Calculated properties

## K2MgAu4S4 (Ibam)
DFT-r2SCAN results
calculated E_gap: 2.52 eV

## ZrB12H12 (C2/c)
DFT-HSE06 results
calculated E_gap: 1.28 eV

## GaOCl (Pmmn)
DFT-HSE06 results
calculated E_gap: 5.35 eV

## PtPd4La (Cmmm)
DFT-r2SCAN results
calculated E_gap: 0.00 eV

## BiCaO2At (I4mm)
DFT-HSE06 results
calculated E_gap: 1.88 eV

## ZnAg5F8 (I-4)
DFT-r2SCAN results
calculated E_gap: 0.50 eV

## Sc2NiB4O10 (P2_1/c)
DFT-HSE06 results
calculated E_gap: 5.14 eV

## Np(PO4)F (P21/c)
DFT-r2SCAN results
calculated E_gap: 1.45 eV

## AgRh2Ba8 (C2/m)
DFT-r2SCAN results
calculated E_gap: 0.00 eV

## SrBa8Sb6 (R-3)
r2SCAN+rVV10 results
calculated E_gap: 0.41 eV

## SrU2S6 (P-31m)
DFT-HSE06 results
calculated E_gap: 2.44 eV

## MnZnMg6O8 (P4/mmm)
DFT-HSE06 results
calculated E_gap: 3.34 eV

## SnBeN2 (Pna2_1)
GW (G₀W₀@r2SCAN) results
calculated E_gap: 2.80 eV

## ZnCl6 (P-1)
DFT-HSE06 results
calculated E_gap: 3.48 eV

## YFePoO6 (P-31c)
DFT-HSE06 results
calculated E_gap: 2.80 eV

## Sn4MoMg (I4/mcm)
DFT-r2SCAN results
calculated E_gap: 0.00 eV

## Y2WO10Te2 (C2/c)
DFT-HSE06 results
calculated E_gap: 4.56 eV

## PuSm2Sr3N6 (C2/m)
DFT-HSE06 results
remark: 4f levels left out
calculated E_gap: 1.35 eV

## C18H14N2O2 (P-1)
r2SCAN+rVV10 results
calculated E_gap: 2.65 eV

## FeMoSi (F-43m)
DFT-HSE06 results
calculated E_gap: 0.31 eV

## CdHg2S3 (Cc)
DFT-HSE06 results
calculated E_gap: 0.95 eV

## RbCu2F4 (I41/a)
DFT-HSE06 results
calculated E_gap: 0.00 eV

## YbOSe (P4/nmm)
DFT-r2SCAN results
calculated E_gap: 0.00 eV

## UTl2RbCl6 (R3)
r2SCAN+U results
calculated E_gap: 2.28 eV

## PdZnSrF6 (P312)
DFT-r2SCAN results
calculated E_gap: 2.37 eV

## RbYCl4 (C2/c)
DFT-HSE06 results
calculated E_gap: 5.93 eV

## Rb3Sc2CrTe6 (C2/m)
DFT-HSE06 results
calculated E_gap: 1.15 eV

## CuPtCl4 (C2/c)
DFT-HSE06 results
calculated E_gap: 1.62 eV

## cubic perovskite RuBaO3 (Pm-3m)
DFT-HSE06 results
calculated E_gap: 0.00 eV

## RuZnTeO6 (P4_2nm)
DFT-HSE06 results
calculated E_gap: 2.25 eV

## NpTlRbBr6 (P-31c)
r2SCAN+U results
calculated E_gap: 1.88 eV

## C12H8AgN3O5 (P-1)
DFT-HSE06 results
calculated E_gap: 1.58 eV